Compound  Symmetry  Case  Method  Displacement of Co from the lattice site [Å]
wurtzite ZnO  No. 186  Co_Zn defect, charge state +1, 4 unpaired electrons  DFT (r2SCAN)  0.02